Calculated properties

With r²SCAN, we obtain for Si₁₂C₁₁ (C222, #21) a magnetic moment per atom of 0.0 μB/atom.
With HSE, we obtain for Ni₂MgO₃ (Fm3̄m, #225) (remark: the magnetic order is undecided) a magnetic moment per atom of 0.2 μB/atom.
With r²SCAN, we obtain for CuFe₃Mn₄As₄ (P4/nmm, #129) (remark: the magnetic order is undecided) a magnetic moment per atom of 0.2 μB/atom.
With LDA, we obtain for orthorhombic WSnO₄ a magnetic moment per atom of 0.0 μB/atom.
With r²SCANh, we obtain for UO₃ (Pm3̄m, #221) a magnetic moment per atom of 0.0 μB/atom.
Calculations on SnTiO₃ (P6₃22, #182) with r²SCAN+rVV10 yield a magnetic moment per atom of 0.0 μB/atom.
Calculations on Sn₂Ba₃Te₆ (R3̄c, #167) with HSE yield a magnetic moment per atom of 0.0 μB/atom.
Calculations on ScYO₃ (Ibca, #73) with r²SCAN yield a magnetic moment per atom of 0.0 μB/atom.
Calculations on TaLiRb₂O₄ (C222₁, #20) with r²SCAN yield a magnetic moment per atom of 0.0 μB/atom.
Calculations on Zr₆TlB₁₀Bi (P3m1, #156) with r²SCAN+rVV10 yield a magnetic moment per atom of 0.0 μB/atom.
With r²SCAN, we obtain for Tl3In2AlCl18 (P21212) a magnetic moment per atom of 0.0 μB/atom.
Calculations on Pt4Si7 (Fd-3m) with GGA-PBEsol yield a magnetic moment per atom of 0.0 μB/atom.
With r²SCAN, we obtain for Y₂C₃N₆ (R3̄c, #167) a magnetic moment per atom of 0.0 μB/atom.
With r²SCAN, we obtain for Au₃Ca₈Si₁₂ (Cmmm, #65) a magnetic moment per atom of 0.0 μB/atom.
Calculations on h-MnYO₃ (P6₃cm, #185) with r²SCAN+U (remark: the magnetic order is undecided) yield a magnetic moment per atom of 0.3 μB/atom. Measurements on MnYO3 (hexagonal, P63cm) find a saturation moment per atom of 0.04 μB (in a saturating field, average per Mn over oxygen-deficient strained film on Al2O3 with coexisting ferromagnetic and antiferromagnetic regions, SQUID magnetometry).
With r²SCAN, we obtain for CsGdI4 (Pbcm) (remark: the magnetic order is undecided) a magnetic moment per atom of 0.0 μB/atom.
Calculations on Ba2NiHfO6 (P-3m1) with r²SCAN+U yield a magnetic moment per atom of 0.0 μB/atom.
Calculations on ZnPd₂Sc (Fm3̄m, #225) with r²SCAN yield a magnetic moment per atom of 0.0 μB/atom.
With r²SCAN, we obtain for Nb₂Si₃Te (P4mm, #99) a magnetic moment per atom of 0.0 μB/atom.
With r²SCAN, we obtain for Ba₂RbIO₆ (R3̄, #148) a magnetic moment per atom of 0.0 μB/atom.
Calculations on Sr7Sn(BO3)6 (R-3) with HSE yield a magnetic moment per atom of 0.0 μB/atom.
Calculations on FeHfO3 (Pnma) with r²SCAN+U yield a magnetic moment per atom of 0.0 μB/atom.
Calculations on PtPrSb (P6₃mc, #186) with r²SCAN (remark: 4f moments left out) yield a magnetic moment per atom of 0.0 μB/atom.
With r²SCAN+rVV10, we obtain for ZnMg₃TeSe₃ (P3m1, #156) a magnetic moment per atom of 0.0 μB/atom.
With r²SCAN+rVV10, we obtain for Cr₂AlN₃ (P3̄m1, #164) a magnetic moment per atom of 0.0 μB/atom.
Calculations on Sn₂Pt₃ (Cmcm, #63) with r²SCAN yield a magnetic moment per atom of 0.0 μB/atom.
Calculations on V₂Y₂O₇ (Fd3̄m, #227) with HSE yield a magnetic moment per atom of 0.2 μB/atom.
With r²SCAN+rVV10, we obtain for CdLi₂SiSe₄ (Pmn2₁, #31) a magnetic moment per atom of 0.0 μB/atom.
With r²SCAN+rVV10, we obtain for MgBe3Se4 (Pm) a magnetic moment per atom of 0.0 μB/atom.
With r²SCAN+rVV10, we obtain for PbHf2SnSe2S4 (Pmn21) a magnetic moment per atom of 0.0 μB/atom.
With r²SCAN, we obtain for Be₃Mo (P6₃/mmc, #194) a magnetic moment per atom of 0.0 μB/atom.
Calculations on SrGe₂ (Pnma, #62) with r²SCAN+rVV10 yield a magnetic moment per atom of 0.0 μB/atom.